DFT results

formula	symmetry	theory	remark	mean atomic volume [A^3/atom]
trigonal Re1 S5 Se3 W3	P3m1	GFN1-xTB (tight binding)	doubtful: it relaxed to a cell whose proportions differ from the given one's by over 8%	18
tetragonal Ca1 Pb1 Se6 Sn2	P4/mmm	PET-OMat-S (machine-learned potential)	-	30
monoclinic Nb1 S4 W1	Cm	GFN1-xTB (tight binding)	-	16
rhombohedral Al2 Ba1 O6 Ti1	R32	DFT-r2SCAN	-	11